| Crystal | Space group | Case | Method | Remark | Result |
|---|---|---|---|---|---|
| TaN | Fm-3m | (111) cleavage, cleavage between adjacent Ta and N planes spaced 1.27 Å apart | DFT (r2SCAN) | in r2SCAN the structure is unstable, or nearly so, even before it's strained | broken-bond density 35.9 per nm² |
| TiB2 | P6/mmm | (11-20) cleavage, structure type AlB2, layer spacing d = 1.51 Å at the cleavage plane, two Ti–B-terminated surfaces | DFT (r2SCAN) | - | broken-bond density 59.2 per nm²; longitudinal elastic constant normal to the plane 677 GPa |